Computed values

compound	system	functional	remark	shift of the onset of the O K-edge absorption (relative to the same atom without the defect) [eV]	shift of the centroid of the O K-edge absorption (relative to the same atom without the defect) [eV]
a-InGaZnO (In:Ga:Zn = 5:1:6)	O atom (of a hydroxyl; neighbours Zn at 2.01 Å (which has 4 O), Zn at 2.08 Å (4 O), Zn at 2.14 Å (5 O); H at 0.974 Å; 0.97 Å from the defect) at interstitial H (charge +1; as a hydroxyl; nearest metals Zn at 2.5 Å, Zn at 2.5 Å, Zn at 2.5 Å, Zn at 2.6 Å and Zn at 2.8 Å)	r2SCAN with half a core hole	such values missed their lab check; a learned potential made the glass; includes a lasting rearrangement of the glass	2.35	1.40
amorphous gallium zinc oxide with an atomic Ga:Zn ratio of 2:1	O atom (of a hydroxyl; neighbours Ga at 1.85 Å (which has 4 O), Ga at 1.87 Å (4 O); H at 1.053 Å; 1.05 Å from the defect) at interstitial H (charge +1; as a hydroxyl; nearest metals Ga at 2.2 Å, Ga at 2.4 Å, Ga at 2.6 Å, Ga at 3.1 Å and Zn at 3.3 Å)	LAK with a full core hole on r2SCAN geometries	such values missed their lab check; a learned potential made the glass	2.28	1.37
a-InGaZnO (In:Ga:Zn = 2:3:1)	O atom (neighbours Ga at 1.82 Å (which has 4 O), Ga at 1.86 Å (4 O), Zn at 1.91 Å (3 O); 3.62 Å from the defect) at an O vacancy (charge 0; the missing O was bonded to 2 Ga and 1 Zn; nearest metals Ga at 0.9 Å, Ga at 2.0 Å, Zn at 2.2 Å, Zn at 2.9 Å and Ga at 3.2 Å)	r2SCAN with a full core hole	such values missed their lab check; a learned potential made the glass; includes a lasting rearrangement of the glass	0.42	-0.11
a-InGaZnO (In:Ga:Zn = 1:4:1)	O atom (of a hydroxyl; neighbours Ga at 2.03 Å (which has 5 O), In at 2.22 Å (6 O), In at 2.23 Å (5 O); H at 0.963 Å; 0.96 Å from the defect) at interstitial H (charge +1; as a hydroxyl; nearest metals Zn at 2.4 Å, Ga at 2.5 Å, Ga at 2.5 Å, In at 2.7 Å and In at 2.8 Å)	r2SCAN with a full core hole	such values missed their lab check; a learned potential made the glass	2.42	1.09
amorphous indium zinc oxide with an atomic In:Zn ratio of 2:1	O atom (of a hydroxyl; neighbours Zn at 2.04 Å (which has 4 O), In at 2.21 Å (6 O), In at 2.27 Å (5 O); H at 0.981 Å; 0.98 Å from the defect) at interstitial H (charge +1; as a hydroxyl; nearest metals Zn at 2.4 Å, Zn at 2.5 Å, In at 2.6 Å, In at 2.7 Å and In at 2.9 Å)	LAK with a full core hole on r2SCAN geometries	such values missed their lab check; a learned potential made the glass	2.40	0.99
a-InGaZnO (In:Ga:Zn = 10:1:1)	O atom (neighbours In at 2.11 Å (which has 5 O), In at 2.15 Å (6 O), In at 2.23 Å (4 O), In at 2.38 Å (6 O); 1.89 Å from the defect) at an O vacancy (charge 0; the missing O was bonded to 3 In; nearest metals In at 2.1 Å, In at 2.2 Å, In at 2.8 Å, In at 3.6 Å and In at 3.6 Å)	r2SCAN with half a core hole	such values missed their lab check; a learned potential made the glass; it may ionize in a larger cell; includes a lasting rearrangement of the glass	-0.55	-0.26
a-In2O3	O atom (neighbours In at 2.08 Å (which has 5 O), In at 2.20 Å (6 O), In at 2.29 Å (5 O), In at 2.45 Å (6 O); 2.32 Å from the defect) at an O vacancy (charge +2; the missing O was bonded to 4 In; nearest metals In at 2.5 Å, In at 2.5 Å, In at 2.5 Å, In at 2.7 Å and In at 3.5 Å)	LAK with a full core hole on r2SCAN geometries	such values missed their lab check; a learned potential made the glass	-0.85	-0.37
amorphous Ga-Zn oxide (Ga:Zn = 1:1)	O atom (neighbours Ga at 1.85 Å (which has 3 O), Ga at 1.88 Å (4 O), Zn at 1.92 Å (3 O); 2.8 Å from the defect) at an O vacancy (charge 0; the missing O was bonded to 2 Ga and 2 Zn; nearest metals Zn at 1.7 Å, Ga at 1.8 Å, Ga at 1.8 Å, Zn at 2.6 Å and Zn at 3.1 Å)	r2SCAN with half a core hole	such values missed their lab check; a learned potential made the glass	-0.55	-0.11
a-Ga2O3	O atom (neighbours Ga at 1.83 Å (which has 4 O), Ga at 1.94 Å (5 O), Ga at 2.09 Å (5 O); 1.63 Å from the defect) at an O vacancy (charge +2; the missing O was bonded to 3 Ga; nearest metals Ga at 1.9 Å, Ga at 1.9 Å, Ga at 2.0 Å, Ga at 3.1 Å and Ga at 3.2 Å)	r2SCAN with a full core hole	such values missed their lab check; a learned potential made the glass	-0.06	-0.13
amorphous indium gallium oxide with an atomic In:Ga ratio of 1:5	O atom (neighbours Ga at 1.85 Å (which has 4 O), Ga at 1.88 Å (4 O), Ga at 1.97 Å (4 O); 2.48 Å from the defect) at an O vacancy (charge +2; the missing O was bonded to 4 Ga; nearest metals Ga at 2.1 Å, Ga at 2.3 Å, Ga at 2.4 Å, Ga at 2.7 Å and Ga at 3.1 Å)	r2SCAN with a full core hole	such values missed their lab check; a learned potential made the glass; includes a lasting rearrangement of the glass	-0.11	-0.28
amorphous indium zinc oxide with an atomic In:Zn ratio of 1:5	O atom (of a hydroxyl; neighbours Zn at 1.97 Å (which has 4 O), Zn at 2.01 Å (4 O), Zn at 2.06 Å (4 O); H at 1.006 Å; 1.01 Å from the defect) at interstitial H (charge +1; as a hydroxyl; nearest metals Zn at 2.2 Å, Zn at 2.3 Å, Zn at 2.4 Å, Zn at 2.5 Å and Zn at 2.6 Å)	LAK with a full core hole on r2SCAN geometries	such values missed their lab check; a learned potential made the glass	2.06	1.04
amorphous Ga-Zn oxide (Ga:Zn = 1:5)	O atom (neighbours Zn at 1.89 Å (which has 4 O), Ga at 1.90 Å (5 O), Zn at 1.94 Å (4 O); 3.5 Å from the defect) at an O vacancy (charge 0; the missing O was bonded to 1 Ga and 3 Zn; nearest metals Zn at 1.6 Å, Ga at 1.6 Å, Zn at 2.4 Å, Zn at 2.4 Å and Ga at 3.2 Å)	r2SCAN with half a core hole	such values missed their lab check; a learned potential made the glass	-0.38	0.23
amorphous indium zinc oxide with an atomic In:Zn ratio of 1:2	O atom (neighbours Zn at 2.07 Å (which has 3 O), Zn at 2.07 Å (4 O), Zn at 2.11 Å (5 O), Zn at 2.13 Å (5 O), Zn at 2.32 Å (5 O); 2.67 Å from the defect) at an O vacancy (charge 0; the missing O was bonded to 4 Zn; nearest metals Zn at 1.4 Å, Zn at 1.6 Å, Zn at 1.7 Å, Zn at 2.3 Å and Zn at 3.1 Å)	LAK with a full core hole on r2SCAN geometries	such values missed their lab check; a learned potential made the glass	-0.30	0.01
amorphous InGaZnO4 (cooled at 270 K/ps)	O atom (neighbours Ga at 1.92 Å (which has 4 O), Zn at 2.16 Å (4 O), In at 2.16 Å (6 O), In at 2.23 Å (5 O); 1.53 Å from the defect) at an O vacancy (charge +2; the missing O was bonded to 1 In and 2 Ga; nearest metals Ga at 2.0 Å, In at 2.1 Å, In at 2.8 Å, Ga at 3.0 Å and Ga at 3.1 Å)	r2SCAN with a full core hole	such values missed their lab check; a learned potential made the glass	0.13	-0.40
amorphous indium gallium oxide with an atomic In:Ga ratio of 2:1	O atom (neighbours Ga at 1.88 Å (which has 5 O), Ga at 1.98 Å (6 O), In at 2.18 Å (5 O), In at 2.50 Å (4 O); 2.75 Å from the defect) at an O vacancy (charge 0; the missing O was bonded to 4 In; nearest metals In at 1.6 Å, In at 2.2 Å, In at 2.2 Å, In at 2.6 Å and In at 3.6 Å)	r2SCAN with a full core hole	such values missed their lab check; a learned potential made the glass	-0.49	-0.29
a-InGaZnO (In:Ga:Zn = 2:1:1)	O atom (of a hydroxyl; neighbours Zn at 2.00 Å (which has 4 O), In at 2.26 Å (5 O), In at 2.40 Å (5 O); H at 0.983 Å; 0.98 Å from the defect) at interstitial H (charge +1; as a hydroxyl; nearest metals Zn at 2.6 Å, In at 2.7 Å, In at 3.0 Å, In at 3.0 Å and In at 3.0 Å)	LAK with a full core hole on r2SCAN geometries	such values missed their lab check; a learned potential made the glass; includes a lasting rearrangement of the glass	1.88	1.18